DFT results

[DFT (LDA)] Cl₅IMg₃ (space group P31m), 2D form, 1 layer: energy of formation = -2.0 eV/atom
[PBE+D3(BJ)] NbMo₃S₈ (niobium molybdenum sulfide) (space group Pmm2), neutral niobium-on-molybdenum antisite defect (Nb_Mo) (site 2 of 3), 24-atom cell, from the pure elements: defect formation energy = -0.4 eV
[DFT (PBE)] Tl₂WCl₆ (thallium tungsten chloride) (space group Fm3̄m): volume = 28 Å³/atom
[DFT (PBE)] intermetallic IrPt₄ (space group I4/m), (0 0 1) surface, 7.9 Å film: calculated band gap = 0.0 eV